{"compound": "zinc blende aluminium arsenide", "system": "diffusion of interstitial sulfur, 2- charge state", "method": "RPA+ on HSE06's orbitals", "remark": "r2SCAN's value in the smaller cell, where this and the later corrections are taken, differs from the larger cell's by 0.24 eV", "migration barrier in all three dimensions [eV]": 1.44}
{"compound": "SiC", "space_group": "F-43m", "system": "S migration by the interstitial mechanism, 3C, charge +2", "method": "HSE", "energy barrier for three-dimensional migration [eV]": 2.48}
{"compound": "wurtzite zinc monoxide", "system": "V_{Zn}-mediated Be_{Zn} diffusion, 2- charge state", "method": "CCSD(T) embedded in RPA+", "remark": "this method missed its lab check", "migration barrier in all three dimensions [eV]": 1.71}
{"compound": "HfO2", "system": "S migration by the interstitial mechanism, monoclinic, charge +2", "method": "RPA+ on HSE06's orbitals", "remark": "this method missed its lab check", "barrier height for (1 0 0) in-plane migration [eV]": 2.60}
{"compound": "GaN", "space_group": "P63mc", "system": "O migration by the vacancy mechanism, wurtzite, on N's site, paired with a vacancy of N, charge +2", "method": "HSE", "remark": "The guest and the vacancy have formal charges of one sign, so they may repel, and be kept together only by the definition", "migration energy for two-dimensional diffusion in the (0 0 1) plane [eV]": 4.07, "highest transition state energy for dopant hopping [eV]": 3.94}
{"compound": "diamond-cubic elemental silicon", "system": "diffusion of interstitial gold, 1+ charge state", "method": "HSE", "energy barrier for three-dimensional migration [eV]": 0.11}
{"compound": "β-gallium sesquioxide", "system": "oxygen diffusion via vacancies, 2+ charge state", "method": "HSE", "remark": "not checked against measurements", "energy barrier of the second-shortest elementary jump (2.65 Å) [eV]": 1.66}
{"compound": "bixbyite diindium trioxide", "system": "diffusion of interstitial aluminum, 3+ charge state", "method": "RPA+ on HSE06's orbitals", "remark": "this method missed its lab check", "migration barrier in all three dimensions [eV]": 1.63}
{"compound": "zinc blende ZnSe", "system": "diffusion of interstitial nickel, neutral charge state", "method": "HSE", "energy barrier for three-dimensional migration [eV]": 0.50}
{"compound": "rock salt magnesium monoxide", "system": "diffusion of interstitial hafnium, 4+ charge state", "method": "r²SCAN", "remark": "1 of the search's elastic bands or relaxations gave no result, which could hide a lower path; r2SCAN's barrier changed by +1.18 eV from the smaller supercell to the larger, so it may not be converged in the cell's size; In r2SCAN another form that isn't compact lies up to 0.4 eV below the one that the barrier counts from", "energy barrier for three-dimensional migration [eV]": 3.96}
{"compound": "BN", "space_group": "P63/mmc", "system": "Co migration by the interstitial mechanism, hexagonal, charge 0, unpaired electrons: 1", "method": "HSE", "migration energy for two-dimensional diffusion in the (0 0 1) plane [eV]": 0.04}
{"compound": "diamond-cubic carbon", "system": "diffusion of interstitial nitrogen, neutral charge state, unpaired electrons: 1", "method": "RPA+ on HSE06's orbitals", "remark": "The program warned of lost_moment", "migration barrier in all three dimensions [eV]": 1.83}
{"compound": "zinc blende indium monophosphide", "system": "diffusion of interstitial platinum, 1+ charge state, unpaired electrons: 1", "method": "HSE", "migration barrier in all three dimensions [eV]": 1.02}
{"compound": "zinc blende ZnTe", "system": "diffusion of interstitial chlorine, 1- charge state", "method": "CCSD(T) embedded in RPA+", "remark": "this method missed its lab check", "migration barrier in all three dimensions [eV]": 1.04}
{"compound": "AlN", "system": "Mo migration by the interstitial mechanism, wurtzite, charge +2, unpaired electrons: 2", "method": "r²SCAN", "remark": "this method missed its lab check", "barrier height for (0 0 1) in-plane migration [eV]": 2.25}
{"compound": "ZnS", "space_group": "F-43m", "system": "Cr migration by the interstitial mechanism, zinc-blende, charge +1, unpaired electrons: 5", "method": "HSE", "energy barrier for three-dimensional migration [eV]": 0.57}
{"compound": "corundum aluminum(III) oxide", "system": "V_{Al}-mediated In_{Al} diffusion, 3- charge state", "method": "RPA+ on r2SCAN's orbitals", "remark": "this method missed its lab check", "migration barrier in all three dimensions [eV]": 2.73}
{"compound": "rhombohedral lanthanum aluminium oxide", "system": "diffusion of interstitial germanium, neutral charge state", "method": "HSE", "remark": "r2SCAN's barrier changed by -0.39 eV from the smaller supercell to the larger, so it may not be converged in the cell's size", "energy barrier for three-dimensional migration [eV]": 1.59}
{"compound": "orthorhombic disilicon dinitride oxide", "system": "diffusion of interstitial cobalt, neutral charge state, unpaired electrons: 1", "method": "r²SCAN", "migration energy (Em) parallel to [0 0 1] [eV]": 0.64, "diffusion barrier in the (1 0 0) plane (upper limit) [eV]": 2.12}
{"compound": "rutile germanium(IV) oxide", "system": "oxygen diffusion via vacancies, 2+ charge state", "method": "r²SCAN", "remark": "not checked against measurements", "energy barrier of the second-shortest elementary jump (2.68 Å) [eV]": 1.71}
{"compound": "bixbyite scandium sesquioxide", "system": "V_{O}-mediated N_{O} diffusion, 1- charge state", "method": "r²SCAN", "remark": "this method missed its lab check", "migration barrier in all three dimensions [eV]": 2.74}
{"compound": "SrTiO3", "space_group": "I4/mcm", "system": "Ag migration by the interstitial mechanism, tetragonal, charge +1", "method": "r²SCAN", "energy barrier for three-dimensional migration [eV]": 1.29}
{"compound": "fluorite-type calcium difluoride", "system": "diffusion of interstitial nickel, neutral charge state", "method": "RPA+ on r2SCAN's orbitals", "remark": "this method missed its lab check", "migration barrier in all three dimensions [eV]": 0.70}
{"compound": "BAs", "system": "N migration by the interstitial mechanism, zinc-blende, charge -1", "method": "RPA+ on HSE06's orbitals", "remark": "HSE06's own value at that k-point differs by 0.38 eV from that with the cell's usual sampling, so the defect's levels disperse or its state differs; this method missed its lab check", "migration barrier in all three dimensions [eV]": 1.51}
{"compound": "bulk 2H-moly disulfide", "system": "diffusion of interstitial nitrogen, 1- charge state", "method": "RPA+ on r2SCAN's orbitals", "remark": "this method missed its lab check", "barrier height for (0 0 1) in-plane migration [eV]": 2.58}
{"compound": "CaNi4O8", "space_group": "R-3m", "system": "calcium diffusion via vacancies, ion charge: 2, path: the easiest", "method": "r2SCAN+U on a learned potential's paths", "barrier height for migration [eV]": 0.66}
{"compound": "GaSb", "system": "Si migration by the interstitial mechanism, zinc-blende, charge +2", "method": "RPA+ on r2SCAN's orbitals", "migration barrier in all three dimensions [eV]": 1.37}
{"compound": "TiO2", "system": "Ni migration by the interstitial mechanism, rutile, charge +2, unpaired electrons: 2", "method": "HSE", "remark": "By the program's test, r2SCAN's top is a crossing of two electronic states, and not a smooth saddle; this method missed its lab check", "energy barrier to migration along [0 0 1] [eV]": 0.90}
{"compound": "InGaZnO4", "system": "Mg migration by the interstitial mechanism, ordered crystalline, charge +2", "method": "HSE", "remark": "this method missed its lab check", "energy barrier to migration along [0 1 0] [eV]": 0.88}
{"compound": "TbAsS", "space_group": "Pnma", "system": "S migration by the vacancy mechanism, path: the easiest", "method": "r2SCAN on a learned potential's paths", "barrier height for migration [eV]": 1.55}
{"compound": "GaAlSb2", "space_group": "I-42d", "system": "aluminum diffusion via vacancies, ion charge: 3, path: the easiest", "method": "r2SCAN+rVV10 on a learned potential's paths", "barrier height for migration [eV]": 1.75}
{"compound": "zinc blende gallium monophosphide", "system": "diffusion of interstitial fluorine, 1- charge state", "method": "HSE", "energy barrier for three-dimensional migration [eV]": 1.09}